Calculated properties

Q: What does r2SCAN+rVV10 give for dicarbonyl(cyclopentadienyl)cobalt adsorbed on a full inhibitor layer of acetic acid (bound by AcOH → C2H3O2* + ½ H2; 6.7 per nm²), less one molecule per cell, on bare Cu(111) (1.48 nm² cell)?
A: The shortest distance from the molecule's H to an inhibitor's O is 2.40 Å, the height of the precursor's Co above the undisturbed layer's top heavy atom is 2.1 Å and the net Bader charge of the adsorbed molecule is 0.00 e.

Q: What does transition-state theory on rev-vdW-DF2//r2SCAN+rVV10 give for the reaction Ru(EtCp)* + H2 → RuH(EtCp)* + H* (with that H on an atom that held the fragment) on TiN(111), with a full layer of O in the places of the next N, and H on one O in three, carrying the product of O-H* + Ru(EtCp)(NC4H4) → O-Ru(EtCp)* + pyrrole (0.93 nm² cell, gas at 10 Pa) (remark: not checked against measurements; the precursor's own reaction is doubtful; the product can fall back, so it assumes a further step that takes 1 s)?
A: The log10 of the net rate per site in s⁻¹, ignoring competing reactions (150 °C) is -16.2, the log10 of the net rate per site in s⁻¹, ignoring competing reactions (250 °C) is -15.2, the log10 of the net rate per site in s⁻¹, ignoring competing reactions (350 °C) is -14.5 and the log10 of the net rate per site in s⁻¹, ignoring competing reactions (450 °C) is -14.0.